{"compound": "the reaction BH2Br* → BHBr* + H* on Mo(111)", "method": "rev-vdW-DF2", "remark": "this method missed its lab check; only an estimate, as no saddle converged; a reactant or product has no intact minimum", "transition-state level on the energy profile, with the gas-phase reactant as zero [eV]": -2.40}
{"compound": "the gas-phase dissociation InMe(NMe2)⁺ → In(NMe2) + CH3⁺", "method": "ωB97M-V//ωB97X-D3(BJ)", "remark": "not checked against measurements", "energy of dissociation at 0 K [eV]": 4.46}